First-principles data

Nb2Si2O12S (space group Cc) | r2SCAN | electrons per atom (filled shells, O 2p) 4.9 | band centre from the valence band top (filled shells, O 2p) -2.84 eV
AlNi3O6 (space group P-3m1) | r2SCAN+U | log moment slope with log volume 1.06 | hydrostatic bulk modulus 163 GPa